The (101) surface plane of ZnZrN<sub>2</sub> (space group I4<sub>1</sub>/amd) was studied in r2SCAN, where its specific surface energy equals 1.18 J m-2. Dy<sub>4</sub>Ni<sub>3</sub>Ga (space group Pmm2) was studied in r2SCAN, where its formation energy from the elements equals -0.48 eV atom⁻¹. Within r2SCAN, the (132) surface plane of Al<sub>7</sub>Ti<sub>8</sub>NbN<sub>16</sub> (space group P-1) is found to have a work function φ of 2.63 eV. Within r2SCAN, Sc<sub>3</sub>HfSi<sub>8</sub> (space group Pmm2) is found to have an elongation ratio of the Wulff shape of 1.09, an equilibrium crystal shape (ECS) flatness of 1.014, a surface area fraction of the dominant form on the equilibrium crystal shape of 27 %, an average surface energy of the equilibrium crystal shape of 1.44 J m-2, a formation energy of a 5 nm nanoparticle of -0.340 eV atom⁻¹ and an ECS sphericity of 0.95. Li<sub>2</sub>Pb<sub>2</sub>S<sub>3</sub> (space group C2/m) was studied in r²SCAN+rVV10, where its volume equals 22.3 Å3/atom. Within r²SCAN+rVV10, BiInO<sub>2</sub> (space group P6<sub>3</sub>/mmc) is found to have a volume of 16.6 Å3/atom. Within the study of adsorption in HSE06+D4 (starting from r²SCAN's structures), the (31-1) surface plane of Y<sub>2</sub>Hf<sub>2</sub>N<sub>3</sub> (space group C2/m) is found to have a H* adsorption energy ΔE<sub>ads</sub> (hybrid DFT, HSE06+D4) of -1.20 eV. Cs2PbNb6Cl18 (space group R-3) was studied in r²SCAN+rVV10, where its formation energy from the elements equals -1.75 eV atom⁻¹. Within HSEsol, Ga<sub>2</sub>SiTe (space group I-42d) is found to have a calculated smallest valence-to-conduction band separation at the same k-point of 1.46 eV, a calculated SOC-corrected band gap of 1.17 eV, a density of 4.85 g cm⁻³ and a decomposition energy (negative if stable) of 29 meV atom⁻¹. Within r2SCAN, Er<sub>2</sub>ZnGe<sub>3</sub> (space group P6/mmm) (remark: 4f moments left out) is found to have a magnetic moment of 0.00 μB per atom. The (102) surface plane of Mg<sub>16</sub>TiSn<sub>7</sub>Ge<sub>8</sub>P<sub>32</sub> (space group I-4) was studied in r2SCAN, where its specific surface energy equals 0.84 J m-2. Sc11InAl12N24 (space group Pm) was studied in HSE06, where its formation energy from the elements equals -1.52 eV atom⁻¹.